Computed values

* Sr-doped t-Hf0.5Zr0.5O2 (P42/nmc) with 3.12% cation substitution, 1.56% charge-compensating and 3.12% uncompensated O vacancies per O site, zero pressure, one Zr16Hf15SrO61 SQS: DFT-LDA (remark: the same calculation in r2SCAN+rVV10 missed its lab check; the tetragonal cell is distorted, and is tetragonal only on average) average clamped static dielectric constant 33.1, lowest principal static κ at fixed strain 27.5, intermediate principal value of the clamped static dielectric tensor 34.0, maximum principal value of the clamped static dielectric tensor (constant strain) 37.8